Simulation summary

- CoAu2AgIn2 (#160): BLYP density of states within about 0.2 eV of the Fermi energy 0.931 states/eV per atom, spin polarization near the Fermi level -56.09 %, largest local magnetic moment (spin contribution) 1.804 μ_B
- InAl6BN8 (P3m1): PBEsol volume 10.5 Å^3/atom
- FePd4 (I4/m), spins up-up-down: PBEsol largest local magnetic moment (spin contribution) 3.235 μ_B, energy relative to the FM-initialized state 60.19 meV per Fe atom, density of states within about 0.4 eV of the Fermi energy 1.150 states/eV per atom, spin polarization near the Fermi level -8.05 %
- CaSb2O4 (#139): TASK hole effective mass (harmonic mean over directions) 1.943 m_e